{"compound": "cubic Na3SbS4", "method": "DFT (r2SCAN)", "m*_DOS,e [m₀]": 0.98, "effective electron mass mn* in the direction of lowest mass [m₀]": 1.04, "largest principal value of the conduction-band effective mass tensor [m₀]": 1.04, "CB to CB+1 separation ΔE at the CBM k-point [eV]": 1.95, "hole density-of-states effective mass [m₀]": 3.06, "effective hole mass mh* along the direction of smallest mass [m₀]": 1.58}
{"compound": "Ni2Ba", "space_group": "#11", "method": "DFT (r2SCAN)", "formation enthalpy [eV per atom]": 0.05}
{"compound": "Cd5SbTe4", "space_group": "#119", "method": "r2SCAN+rVV10", "ρ_calc [g/cm³]": 5.77, "E_compound − E_competing phases [meV/atom]": 68, "energy of cohesion [eV per atom]": 2.29, "D(EF) [per eV per atom]": 0.16}
{"compound": "Al6GaAg", "space_group": "#166", "method": "DFT (r2SCAN)", "cell volume per atom [Å³/atom]": 16.2}
{"compound": "Li2SeO4·H2O", "space_group": "#4", "method": "DFT (r2SCAN)", "remark": "without LO-TO splitting", "highest-frequency Γ mode without LO–TO splitting [1/cm]": 3670}
{"compound": "CoSeI", "space_group": "#59", "method": "r2SCAN+rVV10", "cell volume per atom [Å³/atom]": 23.9}
{"compound": "LaLi3SbAs", "space_group": "#10", "system": "gap: G0W0, wavelength: 1064, thickness: 500", "method": "an independent-particle absorption spectrum (r2SCAN, shifted to G0W0's gap)", "calculated blueshift of the optical absorption onset from the electronic band gap [eV]": 0.52, "spread of the absorption onset energy E_onset between polarisations [eV]": 0.35, "linear absorption coefficient at a wavelength of 1064 nm [per μm]": 0.93, "theoretical maximum solar cell efficiency for a film 500 nm thick [%]": 14.2, "1064 nm refractive index": 3.81, "1064 nm birefringence": 0.246}
{"compound": "In4Cu3Sr8N5", "space_group": "#71", "method": "r2SCAN+rVV10", "ρ_calc [g/cm³]": 5.35, "E_compound − E_competing phases [meV/atom]": -10, "energy of cohesion [eV per atom]": 3.78, "D(EF) [per eV per atom]": 0.16, "measured": "density 5.26 g/cm³ (orthorhombic, single crystal, calculated from X-ray cell)"}
{"compound": "Cs2Te3", "space_group": "#36", "method": "an independent-particle absorption spectrum (r2SCAN+rVV10, shifted to HSE06's gap)", "589 nm birefringence": 1.437, "589 nm refractive index": 3.30, "calculated blueshift of the optical absorption onset from the electronic band gap [eV]": 0.10}
{"compound": "Hg2NBr", "space_group": "#194", "method": "r2SCAN+rVV10", "ρ_calc [g/cm³]": 7.67, "E_compound − E_competing phases [meV/atom]": 391, "energy of cohesion [eV per atom]": 1.81}
{"compound": "KP2N3F2", "space_group": "#162", "method": "DFT (r2SCAN)", "ρ_calc [g/cm³]": 2.59, "energy of cohesion [eV per atom]": 4.46}
{"compound": "Pd2AlI", "space_group": "I4/mmm", "method": "rev-vdW-DF2", "formation enthalpy [eV per atom]": -0.60}